Simulation summary

Mo(110)-(2×1)-O (0.5 ML, threefold hollow sites), reaction Ru(tmm)(CO)3 → Ru(tmm)(CO)2* + CO* (Ru(tmm)(CO)3 = tricarbonyl(trimethylenemethane)ruthenium) at a full inhibitor layer of butanethiol (bound by BuSH → C4H9S* + ½ H2; 5.0 per nm²), 1.82 nm² supercell; r²SCAN+rVV10; Bader charge of the reacting Mo atom at the transition state 0.50 e; Bader charge of the reacting Ru atom at the transition state 0.88 e; Bader charge of the reacting C atom at the transition state 1.09 e
wurtzite CoO(0001) with 5.7 bridging OH per nm² (a model of cobalt's native oxide), carrying the product of MoOF4 → MoOF3* + F*, reaction MoOF3* + H2 → MoHF3(OH)*, 1.40 nm² supercell; r²SCAN+rVV10 (remark: the precursor's own reaction is doubtful); Bader charge of the reacting Mo atom at the transition state 2.66 e; Bader charge of the reacting O atom at the transition state -1.15 e
β-Si3N4(0001) with 6.0 OH and 6.0 NH per nm², carrying the product of O-H* + Mo(NMe2)4 → O-Mo(NMe2)3* + HNMe2, reaction Mo(NMe2)3* + H2 → MoH(NMe2)2* + HNMe2, 1.50 nm² supercell; r²SCAN+rVV10 (remark: the precursor's own reaction is doubtful; the slab has a lower form); Bader charge of the reacting Mo atom at the transition state 1.86 e; Bader charge of the reacting N atom at the transition state -1.14 e
Cu2O(100) with 5.6 bridging OH per nm² (a model of copper's native oxide), carrying the product of O-H* + MoO2(acac)2 → O-MoO2(acac)* + Hacac, reaction MoO2(acac)* + H2 → MoHO2* + Hacac, 1.43 nm² supercell; r²SCAN+rVV10 (remark: the precursor's own reaction is doubtful); Bader charge of the reacting Mo atom at the transition state 2.57 e